{"compound": "hydroxylated monoclinic ZrO2(-111), with 4.5 bridging OH per nm²", "system": "C atom (in C4H10O3P; bonded to 2 H, C and P) of reacted BuPO3H2 (split into C4H10O3P (on Zr) and H (on O)), coverage 0.75 per nm²", "method": "HSE06 ΔSCF on r2SCAN+rVV10 geometries", "remark": "not checked against measurements; other products may be lower", "core-level C 1s binding-energy shift (relative to C bonded to 2 H, C and P in gaseous BuPO3H2) [eV]": -1.01}
{"compound": "β-Si3N4(0001) with 6.0 NH2 and 6.0 NH per nm²", "system": "recoil ejection of H from the surface, kick along the outward normal to the H atom, which has 1 H-N bond to the surface and is outermost, 1.50 nm² cell at 0 K", "method": "r2SCAN molecular dynamics", "remark": "not checked against measurements; from the kinematics of one elastic head-on hit from behind, so not a sputtering threshold", "minimum He ion energy to give the threshold recoil [eV]": 7.97, "minimum Ne ion energy to give the threshold recoil [eV]": 28.3, "minimum Ar ion energy to give the threshold recoil [eV]": 53.4, "minimum Kr ion energy to give the threshold recoil [eV]": 109, "minimum Xe ion energy to give the threshold recoil [eV]": 169, "minimum electron energy to give the threshold recoil [keV]": 2.35}
{"compound": "WCl6* + AlH2* → WCl5* + AlH2Cl* on W(110)", "method": "harmonic transition-state theory on RPBE//rev-vdW-DF2", "remark": "only an estimate, as no saddle converged", "log10 of the forward rate constant in s⁻¹ (200 °C, per site at unit coverages)": 9.3, "log10 of the forward rate constant in s⁻¹ (300 °C, per site at unit coverages)": 9.9, "log10 of the forward rate constant in s⁻¹ (400 °C, per site at unit coverages)": 10.3, "log10 of the backward rate constant in s⁻¹ (300 °C, per site at unit coverages)": -20.4}
{"compound": "the gas-phase dissociative electron attachment e⁻ + RuMe(CO) → Ru(CO)⁻ + CH3", "method": "ωB97M-V//ωB97X-D3(BJ)", "remark": "not checked against measurements", "thermochemical threshold energy at 0 K [eV]": 1.37}
{"compound": "the reaction C2H4* + O* → CH2CH* + OH* on Cu(111)", "method": "optB88-vdW//rev-vdW-DF2", "remark": "not checked against measurements", "reaction energy (each species adsorbed separately) [eV]": 0.17}
{"compound": "amorphous In-Ga-Zn oxide (In:Ga:Zn = 1:1:2)", "system": "Zn atom (bonded to 5 O; 3.01 Å from the defect) at interstitial H (charge -1; as H on metal; nearest metals Zn at 1.7 Å, Zn at 1.7 Å, Zn at 2.7 Å, In at 2.9 Å and Zn at 3.0 Å)", "method": "r²SCAN", "remark": "not checked against measurements; a learned potential made the glass; usually not the lowest form at this charge; without the cell's charged background, about 0.2 eV higher per unit of positive charge; with the core hole its sign may differ", "initial-state Zn 1s binding-energy shift (relative to its element's mean in the defect-free film) [eV]": 0.14, "initial-state Zn 1s binding-energy shift (relative to the same atom without the defect) [eV]": 0.07}
{"compound": "amorphous SiO2 with 4.1 Si-CH3 groups/nm²", "system": "O atom (in C2H4O; bonded to C, and to Si of the surface) of reacted MeCHO (turned into C3H7O (with CH3 from the slab, on Si)), surface concentration Γ = 0.69 nm⁻²", "method": "PBEsol ΔSCF on r2SCAN+rVV10 geometries", "remark": "not checked against measurements; one small patch, and a learned potential made the glass; other products may be lower", "core-level O 1s binding-energy shift (relative to O bonded to C in gaseous MeCHO) [eV]": -1.69}
{"compound": "Rh", "space_group": "Fm-3m", "system": "substitutional Pt (Rh site) at the 1/2⟨110⟩ dislocation of 60° character, 1/2⟨110⟩(111) slip system, dislocation line along ⟨110⟩, one defect every 8.0 Å along the dislocation", "method": "GGA-PBEsol", "distance from Pt to its nearest atom (at the core) [Å]": 2.61, "Löwdin charge of Pt (at the core) [e]": 0.26, "distance of its best site from the core's centre [Å]": 5.4, "excess Voronoi volume of its best site in the clean core [%]": 7.0}